Within transition-state theory on rev-vdW-DF2//r2SCAN+rVV10, the reaction O-H* + Ru(EtCp)2 → O-Ru(EtCp)* + EtCpH (Ru(EtCp)2 = bis(ethylcyclopentadienyl)ruthenium) at a full inhibitor layer of (diethylamino)trimethylsilane (bound by SiMe3(NEt2) + H* → SiC3H9* + C4H11N; 0.7 per nm²) on methyl-functionalized amorphous SiO$_{2}$ (model of SiOCH) with 2.8 Si-CH$_{3}$/nm² and 1.4 OH/nm² (1.45 nm² periodic slab, gas held at 10 Pa) (remark: not checked against measurements; one patch of a glass that a learned potential made; the slab may have a lower form; with estimated vibrations) is found to have a Arrhenius activation energy of the reaction from the adsorbed state (250 °C) of 2.41 eV, a log10 of the rate constant of the reaction from the adsorbed state in s⁻¹ (250 °C) of -10.0, a log10 of the reverse rate constant in s⁻¹ (250 °C) of 7.1, a Arrhenius activation energy of desorption of the gaseous product (250 °C) of 1.28 eV, a log10 of the rate constant of desorption of the gaseous product in s⁻¹ (250 °C) of 6.9 and a log10 of the reaction probability per collision (250 °C) of -22.8.
Within transition-state theory on rev-vdW-DF2//r2SCAN+rVV10, the reaction N-H* + MoOF4 → N-MoOF3* + HF at a full inhibitor layer of acetylacetone (enol) (bound by Hacac + NH2* → C5H7O2* + NH3; 3.4 per nm²) on a-Si$_{3}$N$_{4}$ with 4.3 NH$_{2}$/nm² and 4.3 NH/nm² (1.16 nm² periodic slab, gas held at 10 Pa) (remark: not checked against measurements; from a constrained structure, not a true saddle; its edge-sharing tetrahedra may be unusually reactive; one patch of a glass that a learned potential made; the slab has a lower form; with estimated vibrations) is found to have a Arrhenius activation energy of the reaction from the adsorbed state (400 °C) of 1.95 eV, a log10 of the rate constant of the reaction from the adsorbed state in s⁻¹ (400 °C) of -1.4, a log10 of the reverse rate constant in s⁻¹ (400 °C) of 11.3 and a log10 of the reaction probability per collision (400 °C) of -9.7.